Calculated properties

Crystal  Case  Theory  Remark  Ionization potential [eV]
scandium aluminum chloride (ScAlCl₆)  sheet, in-plane strain: +3%, biaxial  SCAN  -  8.54
GeBiSbTe4  sheet  optB88-vdW  -  5.18
zirconium(IV) sulfide  sheet  DFT-PBEsol  -  6.38
Ga₄TeSeS₂  sheet, uniaxially strained by +1.5% along a shortest lattice vector, transverse dimensions unchanged  DFT (LDA)  doubtful  5.91
ZrNI  sheet  DFT (r2SCAN)  -  6.16
Pb₂SSe  sheet, in-plane strain: +1.6%, biaxial  DFT (LDA)  doubtful  4.65
zirconium triselenide  sheet, in-plane strain: +4.8%, biaxial  DFT (r2SCAN)  -  5.77
titanium(III) chloride  sheet, uniaxial strain εxx = +2%, x ∥ shortest lattice vector  DFT (r2SCAN)  -  5.38
B₂NSb  sheet, in-plane strain: +0.75%, biaxial  PBE0@PBE  -  5.29
indium(I) fluoride  sheet  DFT (r2SCAN)  -  5.08
titanium(IV) sulfide  sheet, lattice fixed to that of HfS₂  DFT (r2SCAN)  -  6.64
Ge₂SeTe  sheet  DFT (LDA)  doubtful  4.34
tin(IV) sulfide  sheet, in-plane strain: +2.4%, biaxial  DFT (LDA)  -  7.06
As₅P  sheet  hybrid DFT (HSE06)  doubtful  4.38
Mo₂S₂SeTe  sheet  HSEsol  doubtful  6.14
CuCl2  sheet, +1.2% uniaxial strain in its plane, at right angles to a shortest lattice vector  HSE03  doubtful: this k-mesh is coarse for a metal  7.78
Ge₂Bi₂Se₅  sheet, in-plane strain: +1%, biaxial  TPSS  -  5.66
magnesium diiodide  sheet  DFT (r2SCAN)  -  6.78
cadmium(II) bromide  sheet, in-plane uniaxial ε = -1%, ⊥ shortest lattice translation  BLYP  -  7.19
Sn₂SeTe  sheet, in-plane strain: +1%, biaxial  DFT (r2SCAN)  -  4.55
NbSe2Cl2  sheet, +2% uniaxial strain in its plane, at right angles to a shortest lattice vector, other dimensions held  DFT (LDA)  -  5.47
As₄S₃Te₃  sheet, in-plane strain: -1.5%, biaxial  DFT (LDA)  doubtful  5.66
Hf3TiS8  sheet  HISS  -  7.29
Cu₂BrI  sheet  MS2  doubtful  5.11